DFT results

Formula & System & Method & Remark & net atomic charge on the attacked P (Bader) [e] & net Bader charge on the departing O [e] & AIM charge on the sulfur atom from the reactant molecule [e] & QTAIM charge of the transferred H atom [e] \\
\hline
PSG with a 1:8 P:Si atomic ratio (modeled as Si$_{32}$P$_4$O$_{74}$) & reaction P-O + H2S → P-SH + H-O of one molecule with one P-O bond, at one 1.59 Å bond picked for a low transition state and for a low product, with the attacked P bonded to 4 O, and the leaving O to 1 P and 1 Si at an angle of 136° to the bond, with the molecule beside it, before it reacts & r²SCAN+rVV10 & the glass is a bond-switching model & 3.76 & -1.60 & 0.05 & 0.00 \\